Relaxed structures from a DFT study of EtCpH adsorbed on Al-terminated Ni2Al3(10-11)

They can include metastable forms and reference structures, such as a clean host or a free molecule. Learned potentials proposed many of the starting structures, and made any amorphous part.

A slab (Al60C7H10Ni30), relaxed in rev-vdW-DF2 with the first 50 atoms held:
107
Lattice="11.7163 0 0 -5.5533 10.3166 0 0 0 27.5" pbc="T T F"
Al 5.361 1.13 6
Al 1.908 3.193 6
Al -1.546 5.256 6
Al 6.716 7.32 6
Al 3.262 9.383 6
Al 2.685 0.572 6.108
Al 8.154 1.882 6.054
Al -0.769 2.635 6.108
Al 4.7 3.946 6.054
Al 7.493 4.698 6.108
Al 1.246 6.009 6.054
Al 4.039 6.762 6.108
Al -2.208 8.072 6.054
Al 0.585 8.825 6.108
Al 6.055 10.136 6.054
Ni 9.837 0.777 7.418
Ni 6.383 2.841 7.418
Ni 2.929 4.904 7.418
Ni -0.524 6.967 7.418
Ni -3.978 9.031 7.418
Ni 7.162 0.221 7.528
Ni 3.708 2.284 7.528
Ni 0.254 4.348 7.528
Ni -3.2 6.411 7.528
Ni 5.063 8.474 7.528
Al 2.598 0.427 8.839
Al -0.856 2.49 8.839
Al 7.407 4.553 8.839
Al 3.953 6.617 8.839
Al 0.499 8.68 8.839
Al 5.391 1.179 8.892
Al 8.184 1.932 8.946
Al 1.937 3.243 8.892
Al 4.73 3.995 8.946
Al -1.517 5.306 8.892
Al 1.276 6.059 8.946
Al 6.746 7.369 8.892
Al -2.178 8.122 8.946
Al 3.292 9.433 8.892
Al 6.085 10.185 8.946
Ni 7.074 0.074 10.257
Ni 3.62 2.138 10.257
Ni 0.166 4.201 10.257
Ni -3.287 6.264 10.257
Ni 4.975 8.328 10.257
Ni 0.945 1.582 10.366
Ni 9.207 3.645 10.366
Ni 5.753 5.708 10.366
Ni 2.299 7.771 10.366
Ni -1.155 9.835 10.366
Al 8.097 1.803 11.628
Al 4.657 3.86 11.63
Al 1.175 5.927 11.643
Al 6.015 10.035 11.634
Al 2.602 0.428 11.681
Al -0.852 2.508 11.688
Al 3.972 6.633 11.698
Al -2.272 7.961 11.711
Al 0.499 8.681 11.699
Al 5.41 1.211 11.755
Al 1.964 3.286 11.753
Al 7.442 4.614 11.77
Al -1.497 5.334 11.829
Al 6.763 7.406 11.813
Al 3.316 9.474 11.751
Ni 0.835 1.427 13.133
Ni 2.22 7.6 13.142
Ni 9.899 0.835 13.227
Ni 6.407 2.88 13.226
Ni 9.08 3.464 13.193
Ni 2.959 4.989 13.229
Ni 5.657 5.508 13.208
Ni -1.245 9.682 13.168
Ni -0.511 7.071 13.306
Ni -3.896 9.114 13.253
Al 2.706 0.69 14.412
Al 8.006 1.569 14.388
Al -0.779 2.646 14.43
Al 1.795 3.242 14.447
Al 4.489 3.652 14.389
Al 1.123 5.845 14.43
Al 0.674 8.888 14.442
Al 3.346 9.313 14.446
Al 5.971 9.927 14.41
Al 5.355 1.102 14.46
Al 4.064 6.761 14.456
Al 7.381 4.509 14.641
Al -1.499 5.218 14.605
Al 6.683 7.34 14.565
Al -2.22 8.083 14.712
C 7.586 6.837 16.326
C 7.94 5.321 16.387
C -2.238 5.298 16.504
C -2.815 7.629 16.607
H -1.874 4.388 17.012
H -3.741 9.563 16.953
H 6.825 7.079 17.096
H -1.203 9.932 17.072
C -1.884 6.586 17.242
H -0.811 6.852 17.173
H 7.455 4.844 17.26
C -3.065 8.857 17.48
C -1.805 9.593 17.933
H -2.122 6.487 18.326
H -3.634 8.53 18.377
H 3.501 0.165 18.532
H -1.164 8.941 18.546

A slab (Al60C7H10Ni30), relaxed in rev-vdW-DF2 with the first 50 atoms held:
107
Lattice="11.7163 0 0 -5.5533 10.3166 0 0 0 27.5" pbc="T T F"
Al 5.361 1.13 6
Al 1.908 3.193 6
Al -1.546 5.256 6
Al 6.716 7.32 6
Al 3.262 9.383 6
Al 2.685 0.572 6.108
Al 8.154 1.882 6.054
Al -0.769 2.635 6.108
Al 4.7 3.946 6.054
Al 7.493 4.698 6.108
Al 1.246 6.009 6.054
Al 4.039 6.762 6.108
Al -2.208 8.072 6.054
Al 0.585 8.825 6.108
Al 6.055 10.136 6.054
Ni 9.837 0.777 7.418
Ni 6.383 2.841 7.418
Ni 2.929 4.904 7.418
Ni -0.524 6.967 7.418
Ni -3.978 9.031 7.418
Ni 7.162 0.221 7.528
Ni 3.708 2.284 7.528
Ni 0.254 4.348 7.528
Ni -3.2 6.411 7.528
Ni 5.063 8.474 7.528
Al 2.598 0.427 8.839
Al -0.856 2.49 8.839
Al 7.407 4.553 8.839
Al 3.953 6.617 8.839
Al 0.499 8.68 8.839
Al 5.391 1.179 8.892
Al 8.184 1.932 8.946
Al 1.937 3.243 8.892
Al 4.73 3.995 8.946
Al -1.517 5.306 8.892
Al 1.276 6.059 8.946
Al 6.746 7.369 8.892
Al -2.178 8.122 8.946
Al 3.292 9.433 8.892
Al 6.085 10.185 8.946
Ni 7.074 0.074 10.257
Ni 3.62 2.138 10.257
Ni 0.166 4.201 10.257
Ni -3.287 6.264 10.257
Ni 4.975 8.328 10.257
Ni 0.945 1.582 10.366
Ni 9.207 3.645 10.366
Ni 5.753 5.708 10.366
Ni 2.299 7.771 10.366
Ni -1.155 9.835 10.366
Al 4.679 3.866 11.642
Al 1.22 5.915 11.648
Al -2.275 8.005 11.647
Al 5.994 10.079 11.637
Al 2.594 0.454 11.711
Al 5.41 1.227 11.748
Al 8.102 1.793 11.655
Al -1.468 5.391 11.663
Al 3.984 6.628 11.717
Al 0.523 8.721 11.712
Al 3.324 9.472 11.747
Al -0.817 2.556 11.786
Al 1.989 3.275 11.764
Al 7.443 4.614 11.782
Al 6.752 7.429 11.765
Ni 9.867 0.851 13.245
Ni 6.438 2.903 13.249
Ni 9.094 3.449 13.19
Ni -0.458 7.074 13.216
Ni 2.2 7.582 13.185
Ni -1.274 9.652 13.192
Ni 0.782 1.398 13.281
Ni 2.983 4.991 13.261
Ni 5.669 5.478 13.294
Ni -3.924 9.122 13.263
Al -1.522 5.242 14.271
Al 2.741 0.704 14.435
Al 5.391 1.079 14.425
Al 1.768 3.239 14.447
Al 4.481 3.588 14.388
Al 1.099 5.793 14.446
Al -2.339 7.807 14.434
Al 3.208 9.379 14.425
Al 5.843 9.778 14.378
Al 8.023 1.656 14.524
Al 4.118 6.858 14.453
Al 6.802 7.237 14.453
Al 0.613 8.868 14.484
Al -0.908 2.575 14.739
Al 7.525 4.58 14.709
H -1.664 4.978 16.513
H 0.504 0.741 16.708
C 10.131 2.735 16.734
C 8.002 4.058 16.679
C 8.913 1.875 16.83
C 7.747 2.608 16.833
H 8.947 0.796 16.997
H 6.756 2.176 16.984
C -2.201 4.143 17.02
H 7.368 4.672 17.337
H 0.358 3.091 17.603
C 0.047 0.957 17.691
C -0.483 2.387 17.749
H 10.972 0.211 17.867
H -2.079 4.366 18.101
H 0.829 0.793 18.448
H -0.868 2.583 18.77

A slab (Al60C7H10Ni30), relaxed in rev-vdW-DF2 with the first 50 atoms held:
107
Lattice="11.7163 0 0 -5.5533 10.3166 0 0 0 27.5" pbc="T T F"
Al 5.361 1.13 6
Al 1.908 3.193 6
Al -1.546 5.256 6
Al 6.716 7.32 6
Al 3.262 9.383 6
Al 2.685 0.572 6.108
Al 8.154 1.882 6.054
Al -0.769 2.635 6.108
Al 4.7 3.946 6.054
Al 7.493 4.698 6.108
Al 1.246 6.009 6.054
Al 4.039 6.762 6.108
Al -2.208 8.072 6.054
Al 0.585 8.825 6.108
Al 6.055 10.136 6.054
Ni 9.837 0.777 7.418
Ni 6.383 2.841 7.418
Ni 2.929 4.904 7.418
Ni -0.524 6.967 7.418
Ni -3.978 9.031 7.418
Ni 7.162 0.221 7.528
Ni 3.708 2.284 7.528
Ni 0.254 4.348 7.528
Ni -3.2 6.411 7.528
Ni 5.063 8.474 7.528
Al 2.598 0.427 8.839
Al -0.856 2.49 8.839
Al 7.407 4.553 8.839
Al 3.953 6.617 8.839
Al 0.499 8.68 8.839
Al 5.391 1.179 8.892
Al 8.184 1.932 8.946
Al 1.937 3.243 8.892
Al 4.73 3.995 8.946
Al -1.517 5.306 8.892
Al 1.276 6.059 8.946
Al 6.746 7.369 8.892
Al -2.178 8.122 8.946
Al 3.292 9.433 8.892
Al 6.085 10.185 8.946
Ni 7.074 0.074 10.257
Ni 3.62 2.138 10.257
Ni 0.166 4.201 10.257
Ni -3.287 6.264 10.257
Ni 4.975 8.328 10.257
Ni 0.945 1.582 10.366
Ni 9.207 3.645 10.366
Ni 5.753 5.708 10.366
Ni 2.299 7.771 10.366
Ni -1.155 9.835 10.366
Al 8.097 1.804 11.629
Al 4.658 3.856 11.627
Al 1.175 5.924 11.637
Al 6.019 10.031 11.641
Al 2.599 0.427 11.699
Al -0.847 2.515 11.699
Al 1.963 3.285 11.75
Al 3.962 6.623 11.679
Al -2.276 7.964 11.706
Al 0.5 8.687 11.685
Al 3.32 9.479 11.743
Al 5.409 1.21 11.761
Al 7.44 4.606 11.762
Al -1.498 5.337 11.822
Al 6.759 7.394 11.85
Ni 0.832 1.426 13.143
Ni 2.215 7.606 13.129
Ni 9.894 0.845 13.223
Ni 6.407 2.88 13.229
Ni 9.082 3.465 13.203
Ni 2.955 4.986 13.228
Ni 5.653 5.512 13.191
Ni -1.246 9.684 13.162
Ni -0.486 7.072 13.25
Ni -3.902 9.09 13.306
Al 2.701 0.68 14.442
Al 8 1.573 14.391
Al 1.796 3.24 14.441
Al 4.493 3.658 14.385
Al 1.119 5.852 14.421
Al 4.061 6.772 14.408
Al 0.667 8.888 14.427
Al 3.342 9.319 14.428
Al 5.958 9.938 14.421
Al 5.345 1.102 14.474
Al -0.785 2.636 14.461
Al 7.393 4.539 14.606
Al -1.478 5.211 14.591
Al 6.654 7.343 14.676
Al -2.202 8.06 14.668
C -2.359 5.779 16.335
C 7.848 5.396 16.363
C -2.329 7.317 16.533
C 7.06 6.713 16.604
H 5.094 5.826 16.903
H -1.424 7.643 17.077
H 7.65 4.677 17.186
H -1.825 5.257 17.15
H 4.793 8.372 17.16
H -3.906 8.712 17.214
C -3.629 7.641 17.265
C 5.816 6.463 17.46
C 5.109 7.712 17.983
H 6.126 5.842 18.329
H -3.541 7.382 18.345
H 4.213 7.447 18.564
H 5.773 8.293 18.64

A slab (Al60C7H10Ni30), relaxed in rev-vdW-DF2 with the first 50 atoms held:
107
Lattice="11.7163 0 0 -5.5533 10.3166 0 0 0 27.5" pbc="T T F"
Al 5.361 1.13 6
Al 1.908 3.193 6
Al -1.546 5.256 6
Al 6.716 7.32 6
Al 3.262 9.383 6
Al 2.685 0.572 6.108
Al 8.154 1.882 6.054
Al -0.769 2.635 6.108
Al 4.7 3.946 6.054
Al 7.493 4.698 6.108
Al 1.246 6.009 6.054
Al 4.039 6.762 6.108
Al -2.208 8.072 6.054
Al 0.585 8.825 6.108
Al 6.055 10.136 6.054
Ni 9.837 0.777 7.418
Ni 6.383 2.841 7.418
Ni 2.929 4.904 7.418
Ni -0.524 6.967 7.418
Ni -3.978 9.031 7.418
Ni 7.162 0.221 7.528
Ni 3.708 2.284 7.528
Ni 0.254 4.348 7.528
Ni -3.2 6.411 7.528
Ni 5.063 8.474 7.528
Al 2.598 0.427 8.839
Al -0.856 2.49 8.839
Al 7.407 4.553 8.839
Al 3.953 6.617 8.839
Al 0.499 8.68 8.839
Al 5.391 1.179 8.892
Al 8.184 1.932 8.946
Al 1.937 3.243 8.892
Al 4.73 3.995 8.946
Al -1.517 5.306 8.892
Al 1.276 6.059 8.946
Al 6.746 7.369 8.892
Al -2.178 8.122 8.946
Al 3.292 9.433 8.892
Al 6.085 10.185 8.946
Ni 7.074 0.074 10.257
Ni 3.62 2.138 10.257
Ni 0.166 4.201 10.257
Ni -3.287 6.264 10.257
Ni 4.975 8.328 10.257
Ni 0.945 1.582 10.366
Ni 9.207 3.645 10.366
Ni 5.753 5.708 10.366
Ni 2.299 7.771 10.366
Ni -1.155 9.835 10.366
Al 8.132 1.802 11.642
Al 4.674 3.854 11.647
Al 1.178 5.941 11.647
Al -2.268 8.015 11.643
Al 1.988 3.327 11.663
Al 7.436 4.565 11.716
Al 3.978 6.658 11.712
Al 6.779 7.409 11.748
Al 0.494 8.712 11.717
Al 3.311 9.48 11.746
Al 6.002 10.046 11.653
Al 2.637 0.488 11.783
Al 5.441 1.213 11.764
Al -0.819 2.553 11.782
Al -1.511 5.366 11.762
Ni 9.887 0.838 13.242
Ni 0.831 1.387 13.182
Ni 2.995 5.014 13.215
Ni 5.652 5.516 13.192
Ni 2.178 7.593 13.188
Ni -3.949 9.106 13.247
Ni 6.437 2.929 13.261
Ni 9.124 3.415 13.29
Ni -0.473 7.056 13.26
Ni -1.318 9.652 13.295
Al 1.903 3.198 14.27
Al 7.942 1.534 14.391
Al 4.536 3.712 14.438
Al 7.578 4.797 14.449
Al -1.448 5.163 14.446
Al 1.123 5.764 14.44
Al 6.664 7.316 14.425
Al -2.415 7.716 14.391
Al 3.279 9.337 14.422
Al 5.242 1.168 14.451
Al 4.068 6.812 14.482
Al 0.631 8.941 14.451
Al 5.916 9.91 14.518
Al 2.558 0.536 14.72
Al -0.742 2.494 14.714
H 1.712 2.952 16.498
C 1.849 0.711 16.683
C -0.306 1.982 16.709
C 11.206 0.509 16.808
C -4.877 10.127 16.819
H 10.227 0.05 16.968
C 1.22 2.095 17.017
H -4.802 9.049 16.98
H 9.449 2.705 17.287
H 2.674 0.431 17.356
H -0.974 3.871 17.522
C -1.222 2.8 17.638
H 1.371 2.319 18.091
C -1.17 2.418 19.122
H 10.261 1.366 19.274
H -0.166 2.553 19.549
H 9.854 3.042 19.707

A slab (Al60C7H10Ni30), relaxed in rev-vdW-DF2 with the first 50 atoms held:
107
Lattice="11.7163 0 0 -5.5533 10.3166 0 0 0 27.5" pbc="T T F"
Al 5.361 1.13 6
Al 1.908 3.193 6
Al -1.546 5.256 6
Al 6.716 7.32 6
Al 3.262 9.383 6
Al 2.685 0.572 6.108
Al 8.154 1.882 6.054
Al -0.769 2.635 6.108
Al 4.7 3.946 6.054
Al 7.493 4.698 6.108
Al 1.246 6.009 6.054
Al 4.039 6.762 6.108
Al -2.208 8.072 6.054
Al 0.585 8.825 6.108
Al 6.055 10.136 6.054
Ni 9.837 0.777 7.418
Ni 6.383 2.841 7.418
Ni 2.929 4.904 7.418
Ni -0.524 6.967 7.418
Ni -3.978 9.031 7.418
Ni 7.162 0.221 7.528
Ni 3.708 2.284 7.528
Ni 0.254 4.348 7.528
Ni -3.2 6.411 7.528
Ni 5.063 8.474 7.528
Al 2.598 0.427 8.839
Al -0.856 2.49 8.839
Al 7.407 4.553 8.839
Al 3.953 6.617 8.839
Al 0.499 8.68 8.839
Al 5.391 1.179 8.892
Al 8.184 1.932 8.946
Al 1.937 3.243 8.892
Al 4.73 3.995 8.946
Al -1.517 5.306 8.892
Al 1.276 6.059 8.946
Al 6.746 7.369 8.892
Al -2.178 8.122 8.946
Al 3.292 9.433 8.892
Al 6.085 10.185 8.946
Ni 7.074 0.074 10.257
Ni 3.62 2.138 10.257
Ni 0.166 4.201 10.257
Ni -3.287 6.264 10.257
Ni 4.975 8.328 10.257
Ni 0.945 1.582 10.366
Ni 9.207 3.645 10.366
Ni 5.753 5.708 10.366
Ni 2.299 7.771 10.366
Ni -1.155 9.835 10.366
Al 8.113 1.793 11.629
Al 4.631 3.863 11.633
Al -2.246 7.971 11.642
Al 5.999 10.058 11.631
Al 2.604 0.452 11.699
Al 5.416 1.222 11.75
Al 7.421 4.566 11.69
Al 1.18 5.901 11.706
Al 3.951 6.619 11.679
Al 0.502 8.684 11.701
Al -0.819 2.55 11.772
Al 1.96 3.275 11.815
Al -1.501 5.337 11.827
Al 6.771 7.414 11.752
Al 3.311 9.463 11.762
Ni 5.667 5.538 13.136
Ni -1.267 9.684 13.141
Ni 9.861 0.818 13.232
Ni 0.814 1.401 13.211
Ni 6.405 2.921 13.226
Ni 9.108 3.448 13.194
Ni 2.965 5.014 13.246
Ni 2.208 7.619 13.171
Ni -3.919 9.098 13.229
Ni -0.445 7.032 13.297
Al 5.263 1.167 14.443
Al 7.949 1.606 14.39
Al 4.557 3.771 14.408
Al 7.504 4.692 14.433
Al 4.133 6.842 14.409
Al 6.816 7.242 14.445
Al -2.293 7.889 14.429
Al 0.596 8.925 14.449
Al 5.894 9.808 14.39
Al 2.673 0.59 14.457
Al 3.234 9.365 14.474
Al -0.878 2.454 14.646
Al 1.949 3.168 14.571
Al -1.608 5.284 14.6
Al 1.246 5.985 14.681
C 1.083 3.73 16.335
C -0.423 3.337 16.392
C -1.168 4.687 16.498
C 1.16 5.266 16.586
H 3.308 5.437 16.813
H -2.136 4.582 17.018
H 1.645 3.162 17.1
H -0.449 6.691 17.124
C -0.193 5.616 17.219
H -0.623 2.69 17.266
C 2.394 5.72 17.378
H 2.407 6.825 17.435
H -0.189 5.385 18.306
H 2.547 4.055 18.803
C 2.534 5.155 18.799
H 3.474 5.501 19.255
H 1.709 5.482 19.447

A slab (Al60C7H10Ni30), relaxed in rev-vdW-DF2 with the first 50 atoms held:
107
Lattice="11.7163 0 0 -5.5533 10.3166 0 0 0 27.5" pbc="T T F"
Al 5.361 1.13 6
Al 1.908 3.193 6
Al -1.546 5.256 6
Al 6.716 7.32 6
Al 3.262 9.383 6
Al 2.685 0.572 6.108
Al 8.154 1.882 6.054
Al -0.769 2.635 6.108
Al 4.7 3.946 6.054
Al 7.493 4.698 6.108
Al 1.246 6.009 6.054
Al 4.039 6.762 6.108
Al -2.208 8.072 6.054
Al 0.585 8.825 6.108
Al 6.055 10.136 6.054
Ni 9.837 0.777 7.418
Ni 6.383 2.841 7.418
Ni 2.929 4.904 7.418
Ni -0.524 6.967 7.418
Ni -3.978 9.031 7.418
Ni 7.162 0.221 7.528
Ni 3.708 2.284 7.528
Ni 0.254 4.348 7.528
Ni -3.2 6.411 7.528
Ni 5.063 8.474 7.528
Al 2.598 0.427 8.839
Al -0.856 2.49 8.839
Al 7.407 4.553 8.839
Al 3.953 6.617 8.839
Al 0.499 8.68 8.839
Al 5.391 1.179 8.892
Al 8.184 1.932 8.946
Al 1.937 3.243 8.892
Al 4.73 3.995 8.946
Al -1.517 5.306 8.892
Al 1.276 6.059 8.946
Al 6.746 7.369 8.892
Al -2.178 8.122 8.946
Al 3.292 9.433 8.892
Al 6.085 10.185 8.946
Ni 7.074 0.074 10.257
Ni 3.62 2.138 10.257
Ni 0.166 4.201 10.257
Ni -3.287 6.264 10.257
Ni 4.975 8.328 10.257
Ni 0.945 1.582 10.366
Ni 9.207 3.645 10.366
Ni 5.753 5.708 10.366
Ni 2.299 7.771 10.366
Ni -1.155 9.835 10.366
Al 8.115 1.795 11.647
Al 4.663 3.861 11.64
Al -2.257 7.992 11.64
Al 5.999 10.059 11.63
Al 2.607 0.462 11.714
Al 2.003 3.316 11.669
Al 7.427 4.572 11.71
Al -1.496 5.374 11.734
Al 1.182 5.921 11.703
Al 3.957 6.638 11.708
Al 0.512 8.694 11.72
Al 5.418 1.215 11.768
Al -0.817 2.549 11.773
Al 6.766 7.408 11.775
Al 3.311 9.467 11.778
Ni 0.807 1.376 13.213
Ni 9.116 3.453 13.223
Ni 5.648 5.529 13.173
Ni 2.182 7.581 13.241
Ni -1.268 9.669 13.169
Ni 9.882 0.864 13.279
Ni 6.412 2.92 13.257
Ni 2.971 5.017 13.263
Ni -0.449 7.026 13.286
Ni -3.925 9.105 13.255
Al 1.859 3.205 14.271
Al 7.983 1.633 14.427
Al 4.515 3.692 14.41
Al 7.52 4.74 14.439
Al -1.547 5.241 14.433
Al -2.338 7.819 14.395
Al 5.871 9.809 14.387
Al 2.708 0.642 14.457
Al 5.323 1.119 14.475
Al 4.107 6.838 14.463
Al 6.755 7.266 14.486
Al 0.583 8.878 14.482
Al 3.218 9.38 14.472
Al -0.764 2.608 14.677
Al 1.156 5.814 14.697
H 1.689 3.287 16.554
H -0.032 0.377 16.721
C -0.566 3.199 16.7
C 0.746 5.323 16.708
C -1.431 4.416 16.821
C -0.699 5.576 16.882
C 0.831 3.809 17.037
H 9.203 4.365 16.966
H -1.132 6.569 17.025
H 1.385 5.954 17.345
H 9.697 1.759 17.439
C -0.063 0.881 17.707
C -0.991 2.09 17.677
H 0.972 1.164 17.951
H 1.012 3.683 18.127
H 11.319 0.134 18.441
H -1.039 2.521 18.699
